Computed values

| formula | space group | system | method | remark | result |
|---|---|---|---|---|---|
| amorphous InGaZnO4 (cooled at 270 K/ps) | - | O atom (bonded to 1 In, 1 Ga and 2 Zn; 2.76 Å from the defect) at an O vacancy (charge +2; the missing O was bonded to 1 In and 2 Ga; nearest metals Ga at 2.1 Å, In at 2.2 Å, Ga at 2.4 Å, Zn at 3.0 Å and Ga at 3.0 Å) | HSE06 on r²SCAN geometries | such values missed their lab check; a learned potential made the glass; includes a lasting rearrangement of the glass | ¹⁷O quadrupole coupling C_Q (eQV_zz/h) -3.74 MHz |
| a-In-Zn-O (cation ratio In:Zn = 5:1) | - | O atom (bonded to 2 In and 1 Zn at 1.92 to 2.07 Å), defect-free, quenched sample 1 | r2SCAN | such values missed their lab check; a learned potential made the glass; the sign means little, as η is near 1 | ¹⁷O quadrupole coupling C_Q (eQV_zz/h) 4.62 MHz; asymmetry η_Q of the quadrupole coupling tensor 0.94 |
| polar orthorhombic (Pca21) HfO2 with Al on 6.25% of the cation sites and F on 3.12% of the anion sites | - | stress-free, one quasi-random Hf30Al2O62F2 cell, uniform polarization reversal through the tetragonal structure | HSE06 on r²SCAN+rVV10 geometries | the tetragonal structure is distorted | computed energy gap (at the transition state) 6.32 eV |
| crystalline LaF3 | P-3c1 | etch reaction LaF3(s) + 2 CO(g) → LaF3(CO)2(g) | RPBE//r²SCAN+rVV10 | only r2SCAN+rVV10 has a lab check's verdict | total reaction energy per atom removed 2.01 eV |
| single Sn atom on freestanding pristine monolayer PtSe2 in the 1T phase | - | at the transition state for passing through | r²SCAN+rVV10 | - | perpendicular distance from the mid-plane of the sheet 0.43 Å; net Bader charge of Sn 1.24 e; Sn magnetic moment (Hirshfeld) 0.00 μB; total spin magnetic moment 0 μB; minimum Sn–Se distance 2.49 Å; minimum Sn–Pt distance 2.52 Å |
| F-doped amorphous Ga-Zn-O (one F_O, Ga:Zn = 1:5) | - | at an O site originally bonded to Zn at 1.96 Å, Zn at 2.00 Å, Zn at 2.02 Å, Zn at 2.03 Å, Fermi level at the conduction band minimum, against ½F2 and ½O2 | HSE06 | a learned potential made the glass; not checked against measurements; one site in one model | defect formation energy, q = +1 -0.45 eV |
| zinc-blende InP | F-43m | interstitial P, charge +2, spin 1/2, about C3v symmetry, nucleus: P with 1 P at 2.34 Å and 4 In at 2.63 to 2.75 Å, 2.34 Å from the atom with the most spin, mean of 3 alike | PBEsol on HSE06 geometries | this charge is never the stable one; the isotropic part lacks core polarization; in a test radical the isotropic part was over 25% off the all-electron value | ³¹P isotropic hyperfine interaction a_iso 59.0 MHz; b(³¹P) (A∥ = a + 2b) 22.6 MHz |
| Se–Bi pair (neutral atoms, isolated) | - | lowest electronic state found, classical scattering by the repulsive part of the potential, Se striking Bi at rest, by laboratory energy | scalar-relativistic r²SCAN | not checked against measurements | stopping cross section due to elastic nuclear collisions at 138 eV 291 eV Å²; stopping cross section due to elastic nuclear collisions at 413 eV 560 eV Å²; stopping cross section due to elastic nuclear collisions at 1378 eV 1060 eV Å²; stopping cross section due to elastic nuclear collisions at 4134 eV 1740 eV Å² |
| initially bare rutile SnO2(110), after replacing 4.7 O per nm² by 2 Cl each | - | 1.29 nm² cell | HSE06//r²SCAN+rVV10 | sensitive to the slab's thickness | highest occupied energy level in the top half of the slab with respect to vacuum -7.24 eV; lowest unoccupied state in the upper half of the slab, referenced to the vacuum level -5.61 eV |
| Cu3Pt | Pm-3m, No. 221 | 1/2[110](001) slip, between atomic planes 1.84 Å apart | RPBE on r²SCAN geometries | not checked against measurements | γ_us (normal relaxation only) 731 mJ/m²; generalised stacking fault energy at complete slip, with relaxation restricted to the normal direction -16.0 mJ/m² |
| reaction Al(CH3CH(CH2)CH3)3* → Al(CH3CH(CH2)CH3)2* + CH3CH(CH2)CH3* on Al-terminated θ-CuAl2(001) precovered with 21.9 Cu per nm² | - | 1.83 nm² cell | r²SCAN+rVV10//rev-vdW-DF2 | the same calculation in rev-vdW-DF2 missed its lab check on clean surfaces' barriers; the layer has a lower arrangement that the search missed; the layer is metastable | energy barrier for the surface reaction from the adsorbed initial state 0.19 eV; transition-state energy referenced to the vapour-phase reactant -2.66 eV |
| the reaction SiH2OCH(CH3)2* → CH3CH(CH3)O* + SiH2* on Si-terminated C54-TiSi2(111) | - | - | RPBE//rev-vdW-DF2 | the top lies below the separated reactants or products | energy barrier for the surface reaction from the adsorbed initial state 0.22 eV |
| amorphous SiO2 surface with 4.1 OH nm⁻² | - | etch step (*O)SiF3 + HCl(g) → *OH + SiClF3(g) (HCl breaking the last Si-O back bond; once the site has reacted with 2 HF), at a site where one Si atom starts bonded to F at 1.57, F at 1.57, F at 1.57, O at 1.59 Å, 1.45 nm² cell | RPBE//r²SCAN+rVV10 | not checked against measurements; one patch of a glass that a learned potential made; one site of one small amorphous model; the surface is metastable, as it has a lower form | E_ads of the reactant prior to reaction (more negative = stronger binding) -0.18 eV; ΔE_rxn (separated reactants → separated products) 0.24 eV; reaction energy from the separated reactants to the separated products, at the best site found 0.20 eV; energy of reaction from the isolated reactants to the adsorbed products, without desorption 0.27 eV |
| the aqueous cleavage of the Si-N bond of SiF3-N(SiH3)2 (a cluster model of silicon nitride) by acid hydrolysis with H3O⁺ | - | 3 further explicit waters, etchant at 1 mol/L, associative path | ωB97M-V/SMD//B3LYP-D4 | this method missed its lab check; the change with temperature is unreliable; ωB97M-V's Si-N barriers are far below those from measured etch rates | Gibbs energy of activation at 80 °C taken as the largest increase from the reactants or any preceding minimum 83.7 kJ/mol; log10 of the Eyring rate constant per bond (s⁻¹) at 80 °C and 1 M etchant 0.5; Gibbs energy of activation at 160 °C taken as the largest increase from the reactants or any preceding minimum 102.5 kJ/mol; log10 of the Eyring rate constant per bond (s⁻¹) at 160 °C and 1 M etchant 0.6 |
| gas-phase reaction Cu(PF3)⁺ → Cu + PF3⁺ | - | - | ωB97M-V//ωB97X-D3(BJ) | not checked against measurements | energy of dissociation at 0 K 5.30 eV |
| H/Ge(111) at a coverage of one H on every top-layer Ge atom | - | etch step (*Ge)SiI3 + HF(g) + H2O(g) → *GeH + H2O(g) + SiI3F(g) (HF breaking the last Si-Ge back bond, with H2O as the proton's relay), 1.25 nm² cell | r²SCAN+rVV10 | its k-points omit Γ, so the gap may be too wide | vacuum-referenced highest occupied eigenvalue of the slab prior to the step -4.91 eV; lowest unoccupied level of the slab relative to the vacuum level before reaction -3.42 eV; E_HOMO − E_vac of the slab (after the step, any gaseous product desorbed) -4.69 eV; position of the slab's lowest empty electronic level after the step and loss of any gaseous product (vacuum level set to zero) -3.20 eV |